Computed values

Crystal & Symmetry & System & Method & Result \\
\hline
Ca$_2$FeCrO$_5$ & Pnma & (011) surface & r2SCAN+U & surface energy 1.43 J/m2 \\
2H-silver nickel oxide & P6$_3$/mmc & - & r2SCAN & mean ε2 of the transitions between bands from 800 to 2500 nm 4.9; mean absorption of a small sphere in water from 700 to 1350 nm 10.6 μm² per μm³; mean absorption of a small sphere in water from 400 to 700 nm 10.7 μm² per μm³ \\
Pb4SnTe5 & R-3m & - & r2SCAN & electronic permittivity 26.83 \\
Ti2C & Fd-3m & - & PBEsol & bulk modulus 150 GPa \\